## GdZnAl (P63/mmc)
r²SCAN results
ΔE_f: -0.5 eV per atom

## MgHgTe2 (I-42d), temperature: 600, bands: hse06, carriers: electrons, doping: 19
AMSET without the carriers' screening of phonons (r2SCAN's bands fitted to HSE06's, with spin-orbit coupling) results
electron mobility at 600 K (AMSET): 104 cm²/Vs
AMSET electron mobility along the second-best axis at 600 K: 103 cm²/Vs
POP share of the total electron scattering rate at 600 K (pure crystal): 98 %
electron POP scattering rate at 600 K (undoped crystal): 114.5 per ps
AMSET carrier mobility at an n-type doping level of 10¹⁹ cm⁻³ and T = 600 K: 84 cm²/Vs
electrical conductivity at an electron concentration of 10¹⁹ cm⁻³ and 600 K (AMSET): 135 S/cm

## BiMg₂FeO₆ (R3)
r2SCAN+U results
magnetic moment: 0.0 Bohr magnetons per atom

## InGeTe₃ (P3̄1m)
AMSET without the carriers' screening of phonons (r2SCAN's bands fitted to HSE06's, with spin-orbit coupling) results
hole mobility at 600 K (AMSET): 60 cm²/Vs
AMSET-calculated p-type power factor maximized over carrier concentration at 600 K: 16.1 μW/(cm K²)
S (AMSET, p = 10¹⁹ cm⁻³, T = 600 K): 302 μV K⁻¹
figure of merit zT at 600 K and optimal hole doping, using an assumed value of κ_l: 0.50
AMSET hole mobility along the second-best axis at 600 K: 82 cm²/Vs
hole POP scattering rate at 600 K (undoped crystal): 75.1 per ps

## KPd₂O₃ (R3̄m), temperature: 300
HSE results
c-axis κ_l at T = 300 K obtained by solving the BTE at the HSE06 level: 2.71 W m-1 K-1

## K2Ta3Cl9 (C2/m)
r²SCAN results
static relative permittivity: 6

## CrZrSbO₆ (P4₂nm)
r2SCAN+U results
maximum longitudinal piezoelectric stress coefficient: 0.43 C/m²
largest d_33 over all crystal orientations: 1.9 pC/N
maximum shear piezoelectric coefficient: 4.2 pC/N
hydrostatic charge constant (d_h): 1.1 pC/N
minimum principal converse piezoelectric coefficient d with the field along the polar axis: -1.2 pC/N
highest e31,f of a substrate-clamped film: 0.57 C/m²

## Ag₉AlS₆ (P1)
r²SCAN results
bulk elastic modulus: 64 GPa

## cobalt arsenic sulfide (Pca2₁)
r2SCAN+rVV10 results
magnetic moment: 0.0 Bohr magnetons per atom

## MgCdSe2 (Pmn21)
r2SCAN+rVV10 results
rigidity modulus: 16 GPa
modulus of elasticity in tension: 43 GPa

## Ru₃Rh₅ (Pmm2)
r²SCAN results
magnetic moment: 0.0 Bohr magnetons per atom

## ordered InSb₀.₇₅As₀.₂₅ (P4̄3m)
r2SCAN+rVV10 results
volume per atom: 33 Å³ per atom

## Y₂InSe (P6₃/mmc)
r²SCAN results
volume per atom: 27 Å³ per atom

## ScHf₂N₃(131) (C2/m)
r²SCAN results
work function: 1.9 eV

## TbAgPd₆O₈ (Pm3̄)
HSE results
a-axis lattice thermal conductivity at 300 K (BTE, HSE06): 13.31 W m-1 K-1
HSE06-BTE κ_l ∥ b at 300 K: 13.31 W m-1 K-1
c-axis κ_l at T = 300 K obtained by solving the BTE at the HSE06 level: 13.31 W m-1 K-1
Λ at κ_cum/κ_L = 0.5 (HSE06 phonon BTE, 300 K): 68.7 nm
mean lattice contribution to the thermal conductivity at 300 K with all elements monoisotopic (Boltzmann equation, HSE06): 13.85 W m-1 K-1
HSE06-BTE ratio of four-phonon to total scattering for heat-conducting modes at T = 300 K: 9.4 %

## Cd2Ge2AsP3 (C2)
r²SCAN results
bulk elastic modulus: 70 GPa

## PrZnSbO (P4/nmm), temperature: 300
Boltzmann equation in PET-OMat, on a structure that the potential relaxed and DFT didn't results
coherence (tunnelling) conductivity normalised to total κ_L at 300 K (BTE, MLIP force constants): 5.40 %
4ph share of the total scattering rate of heat-carrying phonons at 300 K (phonon BTE with an ML potential): 7.8 %
thermal-conductivity-weighted median phonon mean free path at 300 K from the BTE with a machine-learning interatomic potential: 6.9 nm
κ_ph(300 K) along a from Boltzmann transport with a machine-learned force field: 3.08 W m-1 K-1
BTE-calculated LTC along the b axis at 300 K using a machine-learning force field (MLFF): 3.08 W m-1 K-1
c-axis phonon thermal conductivity κ_ph at T = 300 K (Boltzmann transport equation, MLFF): 0.78 W m-1 K-1

## KTbTe₄ (P4/nbm)
GGA-PBEsol results
remark: 4f moments left out
magnetic moment: 0.0 Bohr magnetons per atom

## ordered Ta₁.₅Nb₀.₅Se (P4mm)
r2SCAN+rVV10 results
bulk elastic modulus: 86 GPa

## La₃Zn₃Ge₂SbO₁₄ (P3)
DD-RSH-CAM with spin-orbit coupling results
calculated E_g: 6.4 eV

## Nb₂Te (P4/nmm)
r²SCAN results
ΔE_f: -0.3 eV per atom

## Nb₂AlC MAX phase(0001) (P6₃/mmc)
r²SCAN results
E_surf: 2.5 J/m^2

## Sc₂SiS(100) (I4₁/amd)
r²SCAN results
E_surf: 0.8 J/m^2

## MnHfI₆ (P3̄1c)
r2SCAN+rVV10 results
highest magnetic moment on any atom: 4.52 μ_B
μ_0M_s: 0.00 T
energetic preference for ferromagnetism over the lowest-lying alternative ordering: -1 meV per magnetic atom